amorphous indium gallium zinc oxide with an atomic ratio of In:Ga:Zn = 1:1:2, O atom (neighbours Zn at 1.94 Å (which has 3 O), Zn at 1.96 Å (4 O), Zn at 2.11 Å (4 O), Zn at 2.26 Å (4 O); 2.72 Å from the defect) at an O vacancy (charge 0; the missing O was bonded to 1 In, 1 Ga and 2 Zn; nearest metals Ga at 1.7 Å, Zn at 1.7 Å, In at 1.8 Å, Zn at 2.3 Å and In at 3.4 Å) by r2SCAN ΔSCF (remark: not checked against measurements; a learned potential made the glass) -> O 1s BE shift vs. mean O BE of the defect-free film -0.18 eV
hydroxylated MgO(111) (bridging OH coverage 13.1 nm⁻²), reaction OH* + EtSH → SEt* + H2O (surface group's replacement), 0.91 nm² surface cell by r2SCAN+rVV10 (remark: not checked against measurements; the product isn't quite the equation's) -> reaction energy ΔE, separated reactants → separated products 0.82 eV
gas-phase dissociation Se(OH)(OEt)⁺ → Se(OH) + OEt⁺ (rearranged) by ωB97M-V//ωB97X-D3(BJ) (remark: not checked against measurements) -> dissociation energy at 0 K 0.31 eV
(0001) facet of LaF3, reaction La* + TMEDA(g) → La(TMEDA)* (TMEDA = tetramethylethylenediamine) at a top La atom (originally bonded to 9 F), 1.33 nm² surface cell by rev-vdW-DF2//r2SCAN+rVV10 (remark: not checked against measurements) -> reaction energy of ligand uptake -1.15 eV
SiH3N(CH3)2 adsorbed on Si-terminated ZrSi2(021) (axes c < a < b) by detailed balance with unit sticking on r2SCAN+rVV10//rev-vdW-DF2 (remark: the same calculation in rev-vdW-DF2 missed its lab check on binding energies) -> log₁₀ of the desorption rate coefficient in s⁻¹ at 200 °C 6.3, log₁₀ of the desorption rate coefficient in s⁻¹ at 300 °C 8.5, log₁₀ of the desorption rate coefficient in s⁻¹ at 400 °C 10.0
4H-silicon carbide (space group P63mc), beryllium atom occupying a carbon lattice site (BeC), polytype 4H, site C(k), defect charge +4, Be relaxed off-site (akin to interstitial + adjacent vacancy), defect density 1e20 cm^-3, scattering by free carriers excluded, direction-averaged by HSE06 (partly with r2SCAN force constants) + T-matrix and Boltzmann transport (remark: the same calculation in r2SCAN missed its lab check on dopants that give free carriers; the defect's scattering is probably a little low; from a small supercell, whose images affect the defect strongly) -> loss of lattice thermal conductivity (LTC) at room temperature 58 %, Δ(1/κ) at room temperature 2.9 m K/kW
Co(iPr-AMD)2/Si2H6 thermal ALD of CoSi2 on Si-terminated CoSi2(111), doses: 10 Pa for 2 s then 100 Pa for 10 s, with 5 s purges, iPr-amd: N,N'-diisopropylacetamidinate by a mean-field microkinetic model on r2SCAN+rVV10//rev-vdW-DF2 (worse than guessing on published processes) (remark: this model missed its lab check; growth from the precursor alone may be false; the precursor already loosens a ligand as it lands; the model has no sink for the precursor's carbon, so any that stays limits growth; the precursor may be bound too weakly, as this method favours another spin; saturation is unsure, as dense layers rebuild the surface; no growth of CoSi2, with solid C favoured; that may be false, as this functional puts deposition too far uphill; not yet steady) -> net GPC (Co, 200 °C) 0.00 atoms/nm², net GPC (Si, 200 °C) 0.0052 atoms/nm², net GPC (Co, 300 °C) 0.0071 atoms/nm², net GPC (Si, 300 °C) 0.014 atoms/nm²
substitutional cerium at the Hf site in the 180° polarization domain wall lying on (010) in Pca2_1 Hf0.5Zr0.5O2, Pbca-type DW (tetragonal-mode reversal, no polar-layer shift), alternating (001) cation planes, charge state 0, defect site (0, 0, 0) of the nonpolar parent, 53 Å² of DW per defect by LDA on r2SCAN+rVV10 geometries (remark: not checked against measurements) -> domain-wall binding energy of the defect (positive = bound) 0.012 eV, absolute difference in defect energy between the two domains 0.001 eV
Cu4 La3 O2 P4 (space group I4/mmm), r2SCAN lattice parameters and atomic positions by r2SCAN + spin-orbit coupling + Boltzmann transport with a constant mean free path (remark: the same calculation in r2SCAN missed its lab check; may not be converged; so anisotropic that a polycrystal's value can lie far from the mean) -> apparent charge-carrier density from the modulus of the mean Hall constant at 295 K 0.585 ×10²² cm⁻³, Hall mobility per nanometre of carrier mean free path (T = 295 K) 3.18 cm² V⁻¹ s⁻¹
gas-phase reaction Hf(CH3O)3Cp + Si(OH)(NH2)3 → Hf(OSi(NH2)3)(CH3O)3 + CpH, second reactant: a molecular model of a silanol on nitride; surface modeled: silicon nitride by ωB97X-D3(BJ) -> internuclear separation of the reacting Hf–C bond in the first reactant 2.51 Å, MBO(Hf–C) for the reacting bond in the first reactant 1.56, Hirshfeld partial charge on the Hf atom of the first reactant 0.73 e, reacting H-O bond distance in reactant 2 0.96 Å, MBO of the reacting H–O bond in reactant 2 0.94
amorphous InGaZnO4, hydroxyl's O at interstitial H (charge +1) by r2SCAN with a full core hole (remark: such values missed their lab check; a learned potential made the glass; some sites aren't minima in HSE06; some sites include a lasting rearrangement of the glass) -> intensity-weighted mean energy of the O K-edge absorption from 528 to 548 eV, averaged over the 7 sites bonded to 1 gallium and 2 zinc atoms, with 1 eV broadening and calibration to the measured peak of ZnO 539.58 eV, intensity-weighted mean energy of the O K-edge absorption from 528 to 548 eV, averaged over the 6 sites bonded to 2 indium and 1 gallium atoms, with 1 eV broadening and calibration to the measured peak of ZnO 539.34 eV, intensity-weighted mean energy of the O K-edge absorption from 528 to 548 eV, averaged over the 4 sites bonded to 2 indium and 1 zinc atoms, with 1 eV broadening and calibration to the measured peak of ZnO 539.52 eV, mean O K-edge centroid energy for O bonded to 3 In (3 sites, 528–548 eV window, 1 eV broadening, calibrated against the experimental ZnO peak) 539.04 eV, intensity-weighted mean energy of the O K-edge absorption from 528 to 548 eV, averaged over the 8 sites bonded to 1 indium and 1 gallium atoms, with 1 eV broadening and calibration to the measured peak of ZnO 539.49 eV, O K-edge XAS centroid (528–548 eV, 1 eV broadening, calibrated to the measured ZnO peak, averaged over the 8 O sites bonded to 1 In, 1 Ga and 1 Zn) 539.36 eV
the gas-phase dissociative ionization e⁻ + Ru(CO)3(NH3) → Ru(CO)3⁺ + NH3 + 2 e⁻ by ωB97M-V//ωB97X-D3(BJ) (remark: not checked against measurements; far from the other functionals) -> thermochemical threshold at 0 K 8.54 eV
HfO2 (space group Pca21), F on O's site, on the O site with 3 Hf neighbours at a mean 2.10 Å, net spin 0 μB at charge +1 and 1 μB at charge 0 by HISS (remark: one charge is never the lowest (negative U); such values missed their lab check) -> Franck–Condon relaxation energy in charge state +1 after a vertical transition from charge state 0 1.40 eV, Huang–Rhys factor on the q = +1 potential energy surface, starting from the q = 0 structure 38, effective harmonic phonon energy of the q = +1 potential energy curve in the +1/0 configuration coordinate diagram 32 meV, effective harmonic phonon energy of the q = 0 potential energy curve in the +1/0 configuration coordinate diagram 30 meV, FWHM at 0 K of the luminescence from hole capture by a centre of charge 0 0.59 eV
antiparallel bilayer of GaS in AbbA CbbC stacking, anion positions in capital letters, lowest atomic plane first by HSE06 on r2SCAN+rVV10 geometries (remark: not checked against measurements) -> calculated VBM–CBM gap 2.89 eV
amorphous Ga-Zn oxide (Ga:Zn = 1:2), Zn atom (neighbours O at 1.92, 1.92 and 2.05 Å; H at 1.63 Å; nearest metal Zn at 2.60 Å; 1.63 Å from the defect) at an O vacancy holding one H (charge -1; as H on metal; the missing O was bonded to 4 Zn; nearest metals Zn at 1.6 Å, Zn at 1.8 Å, Zn at 1.9 Å, Zn at 2.1 Å and Zn at 2.9 Å) by DFT (r2SCAN) (remark: not checked against measurements; a learned potential made the glass; it may ionize in a larger cell; metals trap two of the electrons, and in HSE06 such forms are almost never as stable as charge +1; without the cell's charged background, about 0.2 eV higher per unit of positive charge; with the core hole its sign may differ) -> initial-state Zn 1s core-level binding energy shift relative to the Zn average in the defect-free film 0.33 eV, initial-state chemical shift of the Zn 1s XPS binding energy from the same atom's defect-free value 0.12 eV
β-Ga2O3(010) slab in vacuum (10 cation layers, bulk space group C2/m), orientation given for a 12.2 × 3.0 × 5.8 Å bulk cell, each surface carrying 3 adsorbed HF per 69 Å² by PBEsol on r2SCAN+rVV10 geometries (remark: not checked against measurements) -> γ_surf (mean of both faces, relative to the crystal and free HF at 0 K) 0.14 J m-2, energy relative to the bulk β (C2/m) phase and free HF at 0 K 31.1 meV per cation, [E(slab + n HF) − E(bare slab) − n E(HF)]/n -1.751 eV